Calculated properties

[HSE06 hybrid DFT] La2Ag2O5 (space group C2/m, monoclinic): N(E) within ~0.4 eV of EF = 0.177 states/eV per atom
[r2SCAN meta-GGA] La4Ga3Sn (space group Pmm2, orthorhombic), neutral missing La atom (V_La) (next to 5 Ga and 2 Sn), 32-atom cell: N(E) within ~0.4 eV of EF = 0.836 states/eV per atom
[r2SCAN meta-GGA] Sc3C (space group R-3m), neutral Sc vacancy (3-fold site), 36-atom cell: N(E) within ~0.4 eV of EF = 1.015 states/eV per atom
[r2SCAN meta-GGA] VPd8 (space group I4/mmm, tetragonal), Au-for-Pd substitution (Au_Pd) (next to 10 Pd and 2 V), 1 in 24: N(E) within ~0.4 eV of EF = 0.974 states/eV per atom
[r2SCAN meta-GGA] IrNi2Ge (space group P4/mmm, tetragonal), neutral missing Ni atom (V_Ni), 32-atom cell: N(E) within ~0.4 eV of EF = 0.828 states/eV per atom
[AM05] Mn3SnN (space group Pm-3m, cubic): N(E) within ~0.4 eV of EF = 0.966 states/eV per atom, spin polarization near the Fermi level = -23.14 %, largest single-site spin moment (m_max) = 0.849 μB [experiment: Mn3SnN (T1 tetragonal (c/a > 1)): ordered moment = 3.5 μB (for Mn, Mn(III) site, approximate, preliminary data, neutron diffraction)]
[GGA-PBEsol] disilicon tritelluride, neutral antisite Te on the Si sublattice (Te_Si) (4-fold site) in a sheet, 30-atom cell: N(E) within ~0.4 eV of EF = 0.308 states/eV per atom
[AM05] Mg3Rh2PdIn3 (space group P-62m, hexagonal): N(E) within ~0.4 eV of EF = 0.451 states/eV per atom
[MS-B86bl] Ga4Al4N7As (space group Cm, monoclinic): N(E) within ~0.4 eV of EF = 0.035 states/eV per atom
[BEEF-vdW] PtPdGe4 (space group R-3m, rhombohedral), neutral antisite Pd on the Pt sublattice (Pd_Pt), 24-atom cell: N(E) within ~0.4 eV of EF = 0.416 states/eV per atom
[r2SCAN+D3(BJ)] TaSn3S8 (space group P2/m, monoclinic), Cl-for-S substitution (Cl_S) (site 1 of 4), 1 in 16: N(E) within ~0.4 eV of EF = 0.287 states/eV per atom
[r2SCAN meta-GGA] Sr3Ni4Cu4 (space group I-42m, tetragonal), Cd-for-Cu substitution (Cd_Cu), 1 in 12: N(E) within ~0.4 eV of EF = 0.435 states/eV per atom
[HSE06 hybrid DFT] ordered ZrTe0.5Se1.5 (space group Cm, monoclinic): N(E) within ~0.4 eV of EF = 0.237 states/eV per atom, mixing enthalpy with respect to C2/m ZrTe2 and C2/m ZrSe2 = 53.32 meV/atom
[GGA-PBEsol] RhCoCu2Al6 (space group P3m1, trigonal), Ge-for-Al substitution (Ge_Al) (next to 6 Al, 1 Co, 1 Cu and 3 Rh), 1 in 18: N(E) within ~0.4 eV of EF = 0.311 states/eV per atom
[optB86b-vdW] LaRuGeSi2 (space group I4mm, tetragonal): N(E) within ~0.4 eV of EF = 0.381 states/eV per atom
[r2SCAN meta-GGA] Mn2ZnC (space group R-3m, rhombohedral), N-for-C substitution (N_C), 1 in 7: N(E) within ~0.4 eV of EF = 0.449 states/eV per atom, spin polarization near the Fermi level = -28.06 %, largest single-site spin moment (m_max) = 2.628 μB
[r2SCAN meta-GGA] dizirconium silicide (space group I4/mcm, tetragonal), Mn-for-Zr substitution (Mn_Zr), 1 in 16: N(E) within ~0.4 eV of EF = 0.539 states/eV per atom, spin polarization near the Fermi level = 10.55 %, total spin moment per cell = 1.902 μB, largest single-site spin moment (m_max) = 3.522 μB
[AM05] Sr3MgP (space group Pm-3m, cubic), As-for-P substitution (As_P), 1 in 8: N(E) within ~0.4 eV of EF = 0.896 states/eV per atom
[r2SCAN meta-GGA] Sr2PdIn2Sn4 (space group I4/mmm): N(E) within ~0.4 eV of EF = 0.467 states/eV per atom
[r2SCAN meta-GGA] modified-fluorite ruthenium oxide, Ni-for-Ru substitution (Ni_Ru), 1 in 16: N(E) within ~0.4 eV of EF = 0.487 states/eV per atom
[GGA-PBEsol] Hf6O (space group C2/m, monoclinic), P-for-O substitution (P_O), 1 in 4: N(E) within ~0.4 eV of EF = 0.687 states/eV per atom
[r2SCAN+rVV10] MgTiPdIn (space group P4mm, tetragonal): N(E) within ~0.4 eV of EF = 0.729 states/eV per atom
[DFT-LDA] Hg2NbF6 (space group P-31m), neutral Nb-on-Hg antisite, 27-atom cell: N(E) within ~0.4 eV of EF = 0.336 states/eV per atom
[r2SCAN meta-GGA] ScTiNi4Al2 (space group P4/mmm, tetragonal), Ta-for-Ti substitution (Ta_Ti), 1 in 4: N(E) within ~0.4 eV of EF = 0.636 states/eV per atom
[SG4] Zr3PtPd2Al3 (space group P31m, trigonal), Ni-for-Pd substitution (Ni_Pd), 1 in 6: N(E) within ~0.4 eV of EF = 0.637 states/eV per atom
[GGA-PBEsol] In3Ga3AsSb5 (space group Cm, monoclinic): N(E) within ~0.4 eV of EF = 0.084 states/eV per atom
[r2SCAN+SOC] La2BiO2 (space group I4/mmm), Ca substituting for La, 1 in 10: N(E) within ~0.4 eV of EF = 0.170 states/eV per atom
[rSCAN] paramontroseite vanadium(IV) oxide (space group Pnma, orthorhombic): N(E) within ~0.4 eV of EF = 0.423 states/eV per atom, spin polarization near the Fermi level = 99.91 %, largest single-site spin moment (m_max) = 1.094 μB
[N12] KVF2Cl2 (space group P4/mmm, tetragonal): N(E) within ~0.4 eV of EF = 0.456 states/eV per atom, spin polarization near the Fermi level = 99.95 %, largest single-site spin moment (m_max) = 1.819 μB
[r2SCAN meta-GGA] Ta3WCu4Al4 (space group Cm, monoclinic): N(E) within ~0.4 eV of EF = 0.383 states/eV per atom
[r2SCAN+SOC] U4Co3PtSn2 (space group Amm2, orthorhombic) (remark: doubtful): N(E) within ~0.4 eV of EF = 1.356 states/eV per atom, largest single-site spin moment (m_max) = 1.629 μB, highest atom-resolved orbital moment mL in absolute value = 0.969 μB
[r2SCAN+SOC] W3Ru3Pt2 (space group Pmmm, orthorhombic), neutral antisite Pt on the W sublattice (Pt_W) (next to 4 Pt, 4 Ru and 4 W), 32-atom cell: N(E) within ~0.4 eV of EF = 0.599 states/eV per atom